First-principles data

Task: estimate the DFT (r2SCAN) result for Ti3WMo2B4 (titanium tungsten molybdenum boride) [Amm2].
Answer: interband ε2 (3 eV) 18 and interband ε2 (5 eV) 13